DFT results

Compound & System & Theory & Remark & Result \\
\hline
one N atom replacing one O atom in amorphous Ga-Zn oxide (Ga:Zn atomic ratio 5:1) & in place of an O atom that had two Ga neighbors at 1.80 and 1.83 Å and one Zn neighbor at 2.03 Å & HSE06 (relaxed in HSE06) & a learned potential made the glass; not checked against measurements, and a related check on crystals missed; one site in one model & reaction energy of filling the O vacancy (negative if favourable) (from ½N2, charge 0 when empty and -1 when filled, Fermi level at the conduction band minimum) 0.36 eV; reaction energy of filling the O vacancy (negative if favourable) (from ½N2, charge +2 when empty and -1 when filled, Fermi level at the conduction band minimum) -1.59 eV \\
N on O's site in amorphous In-Zn oxide (In:Zn = 2:1) & at an O site originally bonded to Zn at 2.07 Å, Zn at 2.10 Å, In at 2.17 Å, In at 2.32 Å & DD-PBE0 & a learned potential made the glass; not checked against measurements, and a related check on crystals missed; one site in one model & reaction energy of filling the O vacancy (negative if favourable) (from ½N2, charge +2 when empty and -1 when filled, Fermi level at the conduction band minimum) 1.38 eV \\
fluorine incorporated in place of oxygen in an amorphous oxide of In, Ga and Zn in the atomic ratio 2:3:1 & in place of an O atom that had two Ga neighbors at 1.85 and 2.02 Å and one In neighbor at 2.09 Å & HSE06 & a learned potential made the glass; not checked against measurements; one site in one model & reaction energy of filling the O vacancy (negative if favourable) (from ½F2, charge 0 when empty and +1 when filled, Fermi level at the conduction band minimum) -4.45 eV; reaction energy of filling the O vacancy (negative if favourable) (from ½F2, charge +2 when empty and +1 when filled, Fermi level at the conduction band minimum) -4.13 eV \\
F on O's site in amorphous In-Ga-Zn oxide (In:Ga:Zn = 3:1:1) & at an O site originally bonded to Ga at 1.83 Å, In at 2.07 Å, In at 2.20 Å & r2SCAN & a learned potential made the glass; not checked against measurements; one site in one model & reaction energy of filling the O vacancy (negative if favourable) (from ½F2, charge 0 when empty and +1 when filled, Fermi level at the conduction band minimum) -4.45 eV; reaction energy of filling the O vacancy (negative if favourable) (from ½F2, charge +2 when empty and +1 when filled, Fermi level at the conduction band minimum) -4.19 eV \\
F on O's site in amorphous Ga-Zn oxide (Ga:Zn = 2:1) & at an O site originally bonded to Ga at 1.80 Å, Ga at 1.84 Å, Zn at 2.13 Å & HSE06 & a learned potential made the glass; not checked against measurements; one site in one model & reaction energy of filling the O vacancy (negative if favourable) (from ½F2, charge 0 when empty and +1 when filled, Fermi level at the conduction band minimum) -3.34 eV; reaction energy of filling the O vacancy (negative if favourable) (from ½F2, charge +2 when empty and +1 when filled, Fermi level at the conduction band minimum) -4.30 eV \\
fluorine incorporated in place of oxygen in an amorphous oxide of In, Ga and Zn in the atomic ratio 5:1:6 & at an O site with original In–O bond lengths of 1.99, 2.19, 2.20 and 2.24 Å & DD-PBE0 & a learned potential made the glass; not checked against measurements; one site in one model & reaction energy of filling the O vacancy (negative if favourable) (from ½F2, charge 0 when empty and +1 when filled, Fermi level at the conduction band minimum) -3.00 eV; reaction energy of filling the O vacancy (negative if favourable) (from ½F2, charge +2 when empty and +1 when filled, Fermi level at the conduction band minimum) -3.60 eV \\
nitrogen incorporated in place of oxygen in an amorphous oxide of In, Ga and Zn in the atomic ratio 2:1:1 & O site, original bond lengths 1.84 Å (Ga), 1.86 Å (Zn), 2.14 Å (In) & HSE06 & a learned potential made the glass; not checked against measurements, and a related check on crystals missed; one site in one model & reaction energy of filling the O vacancy (negative if favourable) (from ½N2, charge 0 when empty and -1 when filled, Fermi level at the conduction band minimum) 0.30 eV; reaction energy of filling the O vacancy (negative if favourable) (from ½N2, charge +2 when empty and -1 when filled, Fermi level at the conduction band minimum) 0.81 eV \\
substitutional N at the O site in amorphous Ga$_{2}$O$_{3}$ & O site, d(Ga–O) = 1.81, 1.87, 1.92 Å in the defect-free cell & r2SCAN & a learned potential made the glass; not checked against measurements, and a related check on crystals missed; one site in one model & reaction energy of filling the O vacancy (negative if favourable) (from ½N2, charge 0 when empty and -1 when filled, Fermi level at the conduction band minimum) -0.81 eV; reaction energy of filling the O vacancy (negative if favourable) (from ½N2, charge +2 when empty and -1 when filled, Fermi level at the conduction band minimum) -1.53 eV \\